DFT results

O vacancy near the interface of SiO2 on Si-strained Si0.75Ge0.25(001), 2.0 Å into the amorphous SiO2 from interface 1, total charge 0, reaction: Si-Si + HCl → Si-Cl + H-Si / r²SCAN + transition-state theory with a kT/h prefactor (remark: one path at one site in one model; may include a change elsewhere in the stack; not checked against measurements) / log10 of the zero-point-corrected forward rate per second (at 125 °C) 2.2 / log10 of the zero-point-corrected forward rate per second (at 400 °C) 6.8 / log10 of the zero-point-corrected reverse rate per second (at 125 °C) -14.3 / log10 of the zero-point-corrected reverse rate per second (at 400 °C) -3.0
V_O defect in the vicinity of the polar-face 4H-SiC/nitrided SiO2 interface, 2.1 Å into the amorphous SiO2 from interface 1, the Si face, (0001), of 4H-SiC against nitrided SiO2, total charge 0, reaction: Si-Si + H2O → Si-OH + H-Si / HISS + transition-state theory with a kT/h prefactor (remark: one path at one site in one model; not checked against measurements) / log10 of the zero-point-corrected forward rate per second (at 125 °C) 3.3 / log10 of the zero-point-corrected forward rate per second (at 400 °C) 7.5 / log10 of the zero-point-corrected reverse rate per second (at 125 °C) -23.9 / log10 of the zero-point-corrected reverse rate per second (at 400 °C) -8.6